Simulation summary

Task: estimate the HSE06 on r²SCAN+rVV10 geometries result for a 5-layer stack of MoS2 in AbA BcB CaC AcA CaC stacking (sites lettered from the bottom, anions in capitals) (remark: not checked against measurements).
Answer: mean electrostatic potential at layer 2's atoms minus layer 1's (from the bottom) -43.6 mV, mean electrostatic potential at layer 3's atoms minus layer 2's (from the bottom) -52.0 mV, mean electrostatic potential at layer 4's atoms minus layer 3's (from the bottom) -1.3 mV and mean electrostatic potential at layer 5's atoms minus layer 4's (from the bottom) -6.5 mV

Task: estimate the HSE06 on r²SCAN+rVV10 geometries result for a 4-layer stack of InSe in AbbA BccB CbbC BaaB stacking (sites lettered from the bottom, anions in capitals) (remark: not checked against measurements).
Answer: mean electrostatic potential at layer 2's atoms minus layer 1's (from the bottom) 13.0 mV, mean electrostatic potential at layer 3's atoms minus layer 2's (from the bottom) 0.6 mV and mean electrostatic potential at layer 4's atoms minus layer 3's (from the bottom) -12.7 mV

Task: estimate the rev-vdW-DF2 with spin-orbit coupling result for a 5-layer stack of WSe2 in AbA BcB CaC BcB CaC stacking (sites lettered from the bottom, anions in capitals) (remark: not checked against measurements).
Answer: mean electrostatic potential at layer 2's atoms minus layer 1's (from the bottom) -42.4 mV, mean electrostatic potential at layer 3's atoms minus layer 2's (from the bottom) -50.8 mV, mean electrostatic potential at layer 4's atoms minus layer 3's (from the bottom) 49.0 mV and mean electrostatic potential at layer 5's atoms minus layer 4's (from the bottom) -59.6 mV

Task: estimate the r²SCAN+rVV10 result for few-layer GaSe (3 layers, stacking order AbbA-BccB-CaaC) (sites lettered from the bottom, anions in capitals) (remark: not checked against measurements).
Answer: mean electrostatic potential at layer 2's atoms minus layer 1's (from the bottom) -11.0 mV, electron transfer upward from layer 1 to layer 2 0.60 ×10¹² cm⁻², mean electrostatic potential at layer 3's atoms minus layer 2's (from the bottom) -24.4 mV and electron transfer upward from layer 2 to layer 3 0.70 ×10¹² cm⁻²

Task: estimate the optB86b-vdW result for 3L H-MoTe2 (AbA CaC AbA) (sites lettered from the bottom, anions in capitals) (remark: not checked against measurements).
Answer: mean electrostatic potential at layer 2's atoms minus layer 1's (from the bottom) 60.5 mV and mean electrostatic potential at layer 3's atoms minus layer 2's (from the bottom) -60.5 mV

Task: estimate the optB86b-vdW result for the AbA BcB AbA BaB AbA polytype of 5-layer WS2 (sites lettered from the bottom, anions in capitals) (remark: not checked against measurements).
Answer: mean electrostatic potential at layer 2's atoms minus layer 1's (from the bottom) -48.9 mV, mean electrostatic potential at layer 3's atoms minus layer 2's (from the bottom) 56.2 mV, mean electrostatic potential at layer 4's atoms minus layer 3's (from the bottom) -0.3 mV and mean electrostatic potential at layer 5's atoms minus layer 4's (from the bottom) -7.1 mV

Task: estimate the r²SCAN+rVV10 result for a 5-layer stack of BN in Ab Bc Ab Bc Ca stacking (sites lettered from the bottom, anions in capitals) (remark: not checked against measurements).
Answer: mean electrostatic potential at layer 2's atoms minus layer 1's (from the bottom) 139.0 mV, electron transfer upward from layer 1 to layer 2 -3.29 ×10¹² cm⁻², mean electrostatic potential at layer 3's atoms minus layer 2's (from the bottom) -114.5 mV, electron transfer upward from layer 2 to layer 3 3.26 ×10¹² cm⁻², mean electrostatic potential at layer 4's atoms minus layer 3's (from the bottom) 118.5 mV and electron transfer upward from layer 3 to layer 4 -3.24 ×10¹² cm⁻²

Q: What does r²SCAN+rVV10 give for a 4-layer stack of GaS in AbbA BccB CaaC AbbA stacking (sites lettered from the bottom, anions in capitals) (remark: not checked against measurements)?
A: The mean electrostatic potential at layer 2's atoms minus layer 1's (from the bottom) is -4.2 mV, the electron transfer upward from layer 1 to layer 2 is 0.49 ×10¹² cm⁻², the mean electrostatic potential at layer 3's atoms minus layer 2's (from the bottom) is -10.4 mV, the electron transfer upward from layer 2 to layer 3 is 0.51 ×10¹² cm⁻², the mean electrostatic potential at layer 4's atoms minus layer 3's (from the bottom) is -16.6 mV and the electron transfer upward from layer 3 to layer 4 is 0.54 ×10¹² cm⁻².

Q: What does r²SCAN+rVV10 give for a stack of α-In2Se3-type In2S3 (fourfold side down), α-In2Se3-type In2S3 (fourfold side down) and α-In2Se3-type In2S3 (fourfold side up) (bottom to top) in AbBcA BaAcB AcBbA stacking (sites lettered from the bottom, anions in capitals) (remark: not checked against measurements; rough, as the gap is nearly or fully closed)?
A: The mean electrostatic potential at layer 2's atoms minus layer 1's (from the bottom) is -1484.8 mV, the electron transfer upward from layer 1 to layer 2 is -3.99 ×10¹² cm⁻², the mean electrostatic potential at layer 3's atoms minus layer 2's (from the bottom) is 40.3 mV and the electron transfer upward from layer 2 to layer 3 is -1.13 ×10¹² cm⁻².

Q: What does rev-vdW-DF2 with spin-orbit coupling give for a 3-layer stack of MoSi2N4 in AbBcBbA CaAbAaC AcCbCcA stacking (sites lettered from the bottom, anions in capitals) (remark: not checked against measurements)?
A: The mean electrostatic potential at layer 2's atoms minus layer 1's (from the bottom) is -127.4 mV and the mean electrostatic potential at layer 3's atoms minus layer 2's (from the bottom) is -4.0 mV.

Task: estimate the rev-vdW-DF2 with spin-orbit coupling result for a stack of α-In2Se3-type Ga2Se3 (fourfold side up), α-In2Se3-type Ga2Se3 (fourfold side down) and α-In2Se3-type Ga2Se3 (fourfold side down) (bottom to top) in AcBbA BaAcB AbBcA stacking (sites lettered from the bottom, anions in capitals) (remark: not checked against measurements; rough, as the gap is nearly or fully closed).
Answer: mean electrostatic potential at layer 2's atoms minus layer 1's (from the bottom) 106.5 mV and mean electrostatic potential at layer 3's atoms minus layer 2's (from the bottom) -789.4 mV

Task: estimate the rev-vdW-DF2 with spin-orbit coupling result for 4L MoSe2 (AbA BaB AbA BaB) (sites lettered from the bottom, anions in capitals) (remark: not checked against measurements).
Answer: mean electrostatic potential at layer 2's atoms minus layer 1's (from the bottom) 9.5 mV, mean electrostatic potential at layer 3's atoms minus layer 2's (from the bottom) 0.0 mV and mean electrostatic potential at layer 4's atoms minus layer 3's (from the bottom) -9.5 mV

Task: estimate the HSE06 on r²SCAN+rVV10 geometries result for a 3-layer stack of WSi2N4 in AbBcBbA BcCaCcB CaAbAaC stacking (sites lettered from the bottom, anions in capitals) (remark: not checked against measurements).
Answer: mean electrostatic potential at layer 2's atoms minus layer 1's (from the bottom) 131.6 mV and mean electrostatic potential at layer 3's atoms minus layer 2's (from the bottom) 124.3 mV